According to DFT (r2SCAN), Sc8AsP3Te4 [R-3m, #166] has a principal component of the electric field gradient at the arsenic site of 0.16 ×10²¹ V/m², a quadrupole asymmetry parameter for arsenic of 0.00, a size of the As NMR quadrupolar coupling CQ of 1.18 MHz, a highest As NQR frequency of 0.592 MHz, a principal component of the electric field gradient at the phosphorus site of -0.13 ×10²¹ V/m² and a quadrupole asymmetry parameter for phosphorus of 0.21.
At the DFT (r2SCAN) level, Mg2Ag5Ga4 [Immm, #71] shows a reflectivity (450 nm) of 68 %, a reflectivity (550 nm) of 68 %, a reflectivity (633 nm) of 67 % and a reflectivity (650 nm) of 67 %.
At the DFT (r2SCAN) level, EuHfO3Cl [C2/m, #12] shows a mean atoms-in-molecules (AIM) charge on Eu of 2.10 e, a mean atoms-in-molecules (AIM) charge on Hf of 2.70 e, a mean atoms-in-molecules (AIM) charge on O of -1.34 e and a mean atoms-in-molecules (AIM) charge on Cl of -0.76 e.
At the r²SCAN+U level, LiVO2 [C2/m, #12] shows an average QTAIM atomic volume of Li of 2.9 Å³, an average QTAIM atomic volume of V of 7.6 Å³ and an average QTAIM atomic volume of O of 12.6 Å³.
According to DFT (r2SCAN), CoInCrS3 [P21/m] has a highest spin moment in any atom-centred sphere of 2.63 μ_B.
At the DFT (r2SCAN) level, pyrochlore Eu2Ir2O7 shows an imaginary part of the interband dielectric function at 0.5 eV of 36, an imaginary part of the interband dielectric function at 0.75 eV of 20, an imaginary part of the interband dielectric function at 1 eV of 11, an imaginary part of the interband dielectric function at 1.25 eV of 3.4, an imaginary part of the interband dielectric function at 1.5 eV of 2.7 and an imaginary part of the interband dielectric function at 2 eV of 0.08.
According to hybrid DFT (HSE06), Cs2Ce2USe6 [C2/m] has a calculated minimum direct band gap of 2.66 eV.
According to DFT (r2SCAN), Zr4InC2Te [P-6m2, #187] has a mean energy of the filled carbon 2p states measured from the Fermi level of -3.26 eV, a per-atom electron population of the occupied Te(5s) states of 1.7, a mean energy of the filled tellurium 5s states measured from the Fermi level of -12.47 eV, a per-atom electron population of the occupied Te(5p) states of 4.4 and a mean energy of the filled tellurium 5p states measured from the Fermi level of -4.13 eV.
At the r²SCAN+rVV10 level, Li2Po [Fm-3m, #225] shows an energy separation ΔE to the next valence band of 0.00 eV.
At the r²SCAN+U level, MgCo4O8 [C2/m, #12] shows a calculated hydrostatic deformation potential of the lowest direct gap (dE/d ln V) of 1.68 eV, a fractional change in magnetic moment per fractional change in volume of 1.34 and a bulk modulus (K) of 100 GPa.
At the r²SCAN+rVV10 level, Ni5SiTe2 [I4/mmm, #139] shows a per-atom electron population of the occupied Te(5p) states of 4.3 and a mean energy of the filled tellurium 5p states measured from the Fermi level of -3.91 eV.
At the r²SCAN+rVV10 level, La5MgTe8 [I-4] shows a bulk resistivity times mean free path along the axis where the product is largest of 71.3 ×10⁻¹⁶ Ω m².
According to DFT (r2SCAN), Ba2Ag5CmS6 [C2/m, #12] has a per-atom electron population of the occupied Ag(4d) states of 9.8, a centre of gravity of the occupied Ag 4d states with respect to the top of the valence band of -3.59 eV, a per-atom electron population of the occupied Ba(5p) states of 6.0, a centre of gravity of the occupied Ba 5p states with respect to the top of the valence band of -12.71 eV, a Cm 6d electron count per atom (filled states) of 1.9 and a Cm 5f electron count per atom (filled states) of 7.2.
At the DFT (r2SCAN) level, AgSnTeS4 [Imma, #74] shows an unscreened plasma energy of the conduction electrons of 2.41 eV, a lowest unscreened intraband plasma energy over electric-field directions of 1.83 eV, an energy of the lowest plasmon mode of 16.91 eV, a percentage of solar radiation absorbed by an opaque slab of 64 %, a T_vis of a 10 nm film of 39 % and a width of the hyperbolic frequency range of 0.00 eV.
According to DFT (r2SCAN), Ba7RhAu4 [Cm, #8] has a free-carrier plasma frequency of 1.91 eV, an rms electron group velocity at EF of 2.80 ×10⁵ m/s, a bulk resistivity × electron mean free path of 40.6 ×10⁻¹⁶ Ω m², a plasma frequency along the direction where it is lowest of 1.77 eV, a largest intraband plasma frequency of 2.14 eV and a ρλ along the most favorable axis of 33.7 ×10⁻¹⁶ Ω m².
According to r²SCAN+U, CdMn(CO3)2 [R-3, #148] has a dNN(C–O) of 1.29 Å, a dNN(Mn–O) of 2.19 Å and a dNN(Cd–O) of 2.31 Å.